silicon-I, Ru interstitial defect, charge 0, spin 1, about Td symmetry, nucleus: Si with 4 Si at 2.33 to 2.35 Å, 4.79 Å from the atom with the most spin, mean of 4 alike; HSE06 (remark: the isotropic part lacks core polarization); ²⁹Si A-tensor principal component of least magnitude: 4.68 MHz; ²⁹Si A-tensor principal component of second-largest magnitude: 4.68 MHz; largest-magnitude principal value of the ²⁹Si hyperfine tensor: 5.14 MHz